We ran transition-state theory on optB88-vdW//r2SCAN+rVV10 on tricarbonyl(2,3-dimethylbutadiene)ruthenium adsorbed on a full inhibitor layer of bis(dimethylamino)dimethylsilane (bound by SiMe2(NMe2)2 + H* → SiC4H12N* + C2H7N; 2.1 per nm²), less one molecule per cell, on amorphous SiO2 surface bearing 4.1 OH groups per nm² (1.45 nm² cell) (remark: not checked against measurements; one patch of a glass that a learned potential made; the reference layer relaxed to a lower form; the slab has a lower form; with estimated vibrations) and found that its log10 of the rate coefficient for molecular desorption in s⁻¹ at 150 °C is 9.0, its log10 of the rate coefficient for molecular desorption in s⁻¹ at 250 °C is 10.8 and its log10 of the rate coefficient for molecular desorption in s⁻¹ at 350 °C is 12.0. When (benzene)(1,3-cyclohexadiene)ruthenium adsorbed on a full inhibitor layer of butanethiol (bound by BuSH → C4H9S* + ½ H2; 5.7 per nm²), less one molecule per cell, on bare Ru(0001) (1.57 nm² cell) is calculated with transition-state theory on rev-vdW-DF2//r2SCAN+rVV10 (remark: not checked against measurements; with estimated vibrations), the log10 of the rate coefficient for molecular desorption in s⁻¹ at 150 °C is 12.7.